ωB97M-V//ωB97X-D3(BJ) predicts that gaseous Ir(CH3)3F3 has a multiplicity of the most stable spin state of 2.
ωB97M-V//ωB97X-D3(BJ) predicts that gaseous Ru((CH3)3CNH)F4 has a multiplicity of the most stable spin state of 2.
ωB97M-V//ωB97X-D3(BJ) predicts that gaseous MnCp(CO)(NH3)⁻ (in loosely held pieces, anion of: ammine(carbonyl)(cyclopentadienyl)manganese) (remark: spin-contaminated) has a ground state multiplicity M of 4.
ωB97M-V//ωB97X-D3(BJ) gives gaseous Cr(CO)4(NCMe)⁻ (rearranged, anion of: (acetonitrile)tetracarbonylchromium) a ground state multiplicity M of 2.
ωB97M-V//ωB97X-D3(BJ) gives gaseous Ni((CH3)3CNH)Cp a multiplicity of the most stable spin state of 3.
ωB97M-V//ωB97X-D3(BJ) gives gaseous Ru(acac)2Cl (acac: acetylacetonate) a multiplicity of the most stable spin state of 2.
ωB97M-V//ωB97X-D3(BJ) predicts that gaseous W(CH3CH2O)Cl4 has a multiplicity of the most stable spin state of 2.
ωB97M-V//ωB97X-D3(BJ) predicts that gaseous IrCp(NCMe) (name: (acetonitrile)(cyclopentadienyl)iridium) has a ground state multiplicity M of 1.
ωB97M-V//ωB97X-D3(BJ) gives gaseous V(OOH)Cl3 a multiplicity of the most stable spin state of 2.
ωB97M-V//ωB97X-D3(BJ) predicts that gaseous Cr(CO)4(PF3)⁻ (anion of: tetracarbonyl(trifluorophosphine)chromium) has a ground state multiplicity M of 2.
ωB97M-V//ωB97X-D3(BJ) gives gaseous Ir(CH3N(CH3)NH)Cl2 a multiplicity of the most stable spin state of 1.
ωB97M-V//ωB97X-D3(BJ) gives gaseous Co(C2H5)Cl a multiplicity of the most stable spin state of 4.
ωB97M-V//ωB97X-D3(BJ) gives gaseous MnCp(CO)2(NH3)⁺ (cation of: amminedicarbonyl(cyclopentadienyl)manganese) a ground state multiplicity M of 2.
ωB97M-V//ωB97X-D3(BJ) predicts that gaseous RhBrCl2 (remark: a ground state's spin is unsure) has a multiplicity of the most stable spin state of 1.
ωB97M-V//ωB97X-D3(BJ) gives gaseous Ir(CH3CH2O)F5 a multiplicity of the most stable spin state of 4.
ωB97M-V//ωB97X-D3(BJ) predicts that gaseous Ru(acac)2(cod)⁺ (cation of: bis(acetylacetonato)(1,5-cyclooctadiene)ruthenium) has a ground state multiplicity M of 2.